With LDA, we obtain for a sheet of GeSb2SeTe3 (-0.5% uniaxial strain along a shortest lattice vector) an elastic strain energy of 0.181 meV per atom and a σ_2D (uniaxial, tensile positive) of -0.528 N/m.
With PBEsol, we obtain for wurtzite indium(III) antimonide (under +2.25% shear between [0001] and [11-20]) an elastic strain energy of 0.863 meV per atom and a shearing stress (τ) of 0.358 GPa.
With SevenNet-l3i5 (machine-learned potential), we obtain for HfNbZrTiO8 (I-4) (+3.6% biaxial strain in the (001) plane) an elastic strain energy of 33.43 meV per atom and a mean in-plane stress σ_∥ (positive = tensile) of 12.48 GPa.
With MACE-MPA-0 (machine-learned potential), we obtain for Co2NiCu2 (R3m) (-0.5% biaxial strain parallel to (0001)) an elastic strain energy of 0.662 meV per atom and a mean in-plane stress σ_∥ (positive = tensile) of -1.893 GPa.
Calculations on PtH4 (I4_1md) (-2% biaxial strain parallel to (001)) with PBEsol yield an elastic strain energy of 1.782 meV per atom and a mean in-plane stress σ_∥ (positive = tensile) of -1.770 GPa.
With rigid-ion Morse (force field), we obtain for Ti3SiO8 (P2/m) (-2.4% biaxial strain in the (001) plane) an elastic strain energy of 16.49 meV per atom and a mean in-plane stress σ_∥ (positive = tensile) of -11.37 GPa.
With r2SCAN+D3(BJ), we obtain for cubic STO (+1% [001] uniaxial strain) an elastic strain energy of 1.119 meV per atom and a longitudinal stress in uniaxial tension (+) or compression (−) of 2.987 GPa.
With PET-OMAD-S+D3(BJ) (machine-learned potential), we obtain for lithium antimonate (R-3) (-1.5% biaxial strain parallel to (11-20)) an elastic strain energy of 2.442 meV per atom and a mean in-plane stress σ_∥ (positive = tensile) of -2.481 GPa.
Calculations on Mn3Pt (P6_3/mmc) (+4.5% [1-100] uniaxial strain) with PET-OMat-S (machine-learned potential) yield an elastic strain energy of 14.26 meV per atom and a longitudinal stress in uniaxial tension (+) or compression (−) of 8.562 GPa.
Calculations on Ti2CuZnSi4 (P-4m2) (+3.6% biaxial strain parallel to (110)) with PET-OMAD-S (machine-learned potential) yield an elastic strain energy of 26.80 meV per atom and a mean in-plane stress σ_∥ (positive = tensile) of 8.195 GPa.
Calculations on ordered Cd0.5Hg0.5Se (P-4m2) (+1% biaxial strain parallel to (001)) with SevenNet-l3i5+D3(BJ) (machine-learned potential) yield an elastic strain energy of 0.565 meV per atom and a mean in-plane stress σ_∥ (positive = tensile) of 0.308 GPa.
With PET-OMAD-S (machine-learned potential), we obtain for InGa3O6 (R3) (-0.75% uniaxial strain along [0001]) an elastic strain energy of 0.386 meV per atom and a longitudinal stress in uniaxial tension (+) or compression (−) of -1.594 GPa.
With Stillinger-Weber (force field), we obtain for a sheet of Mo2SeS3 (-1.6% uniaxial strain along a shortest lattice vector) an elastic strain energy of 2.281 meV per atom and a σ_2D (uniaxial, tensile positive) of -1.591 N/m.
With CHGNet 0.3.0 (machine-learned potential), we obtain for a two-dimensional (2D) nanosheet of ordered Hf0.5Zr0.5SeTe0.75S0.25 (uniaxial Δa/a_0 = +2%, with a the shortest lattice vector) an elastic strain energy of 0.862 meV per atom and a σ_2D (uniaxial, tensile positive) of 0.338 N/m.
Calculations on W6Ag (Fmmm) (+1.6% biaxial strain in the (100) plane, other dimensions held) with PBEsol (remark: doubtful) yield an elastic strain energy of 14.11 meV per atom.
With PET-OMat-S (machine-learned potential), we obtain for Ca2Cu (Pnma) (+2.4% [100] uniaxial strain) an elastic strain energy of 1.434 meV per atom and a longitudinal stress in uniaxial tension (+) or compression (−) of 0.626 GPa.
Calculations on a two-dimensional (2D) nanosheet of NbWS4 (biaxial strain ε_∥ = -1.5%) with PET-OMat-S (machine-learned potential) yield an elastic strain energy of 6.639 meV per atom and a mean in-plane stress (σ_xx + σ_yy)/2 (negative in compression) of -2.333 N/m.
With PBE+D4, we obtain for ordered In0.25Ga0.5Al0.25As (R3m) (-1% [0001] uniaxial strain) an elastic strain energy of 0.897 meV per atom and a longitudinal stress in uniaxial tension (+) or compression (−) of -1.167 GPa.
With GFN1-xTB (tight binding), we obtain for In5GaN6 (P3m1) (-1% uniaxial strain along [11-20]) an elastic strain energy of 0.450 meV per atom and a longitudinal stress in uniaxial tension (+) or compression (−) of -0.872 GPa.
Calculations on ordered AlAs0.5Sb0.5 (P-4m2) ((001) in-plane biaxial strain of +2%, no out-of-plane cell relaxation) with PBE yield an elastic strain energy of 8.148 meV per atom and a mean in-plane stress σ_∥ (positive = tensile) of 2.374 GPa.
With PBEsol, we obtain for Ga3PAs2 (P3m1) (under +1.12% shear between [1-100] and [0001]) an elastic strain energy of 0.360 meV per atom and a shearing stress (τ) of 0.466 GPa.
Calculations on rocksalt cadmium sulphide (+4.5% biaxial strain parallel to (001)) with MACE-MPA-0 (machine-learned potential) yield an elastic strain energy of 24.86 meV per atom and a mean in-plane stress σ_∥ (positive = tensile) of 3.694 GPa.
With PBE, we obtain for CuInW2O8 (P2) (-1% uniaxial strain along [001]) an elastic strain energy of 0.624 meV per atom and a longitudinal stress in uniaxial tension (+) or compression (−) of -1.666 GPa.
With PBEsol, we obtain for strontium aluminum tantalate (P4/mmm) (-0.5% [100] uniaxial strain) an elastic strain energy of 0.375 meV per atom and a longitudinal stress in uniaxial tension (+) or compression (−) of -1.748 GPa.
Calculations on ordered NaSbTe0.5Se1.5 (Pm) ((001) in-plane biaxial strain of -3%, no out-of-plane cell relaxation) with PET-OMat-S (machine-learned potential) yield an elastic strain energy of 14.58 meV per atom and a mean in-plane stress σ_∥ (positive = tensile) of -2.959 GPa.
Calculations on ordered PbZr0.5Ti0.5O3 (Pmm2) (-1.5% biaxial strain parallel to (001)) with PBEsol yield an elastic strain energy of 3.115 meV per atom and a mean in-plane stress σ_∥ (positive = tensile) of -2.262 GPa.
With Tersoff (force field), we obtain for silicon dioxide (Ima2) (-1.2% biaxial strain parallel to (001)) an elastic strain energy of 2.151 meV per atom and a mean in-plane stress σ_∥ (positive = tensile) of -1.531 GPa.
Calculations on ZnCd3O4 (P-43m) (+1% biaxial strain in the (111) plane) with PBE yield an elastic strain energy of 1.281 meV per atom.
With rigid-ion Morse (force field), we obtain for lithium niobate-type zinc metagermanate (-1% biaxial strain parallel to (0001)) an elastic strain energy of 2.893 meV per atom and a mean in-plane stress σ_∥ (positive = tensile) of -4.964 GPa.
With PBE, we obtain for a two-dimensional (2D) nanosheet of cadmium(II) chloride (+2% in-plane uniaxial strain perpendicular to the shortest lattice vector) an elastic strain energy of 1.104 meV per atom and a σ_2D (uniaxial, tensile positive) of 0.461 N/m.
With PBEsol, we obtain for ordered PbHf0.5Zr0.5O3 (R3m) (-0.5% [11-20] uniaxial strain) an elastic strain energy of 0.241 meV per atom and a longitudinal stress in uniaxial tension (+) or compression (−) of -0.920 GPa.
With r2SCAN, we obtain for a two-dimensional (2D) nanosheet of molybdenum ditelluride (biaxial strain ε_∥ = +3.6%) an elastic strain energy of 29.84 meV per atom and a mean in-plane stress (σ_xx + σ_yy)/2 (negative in compression) of 3.442 N/m.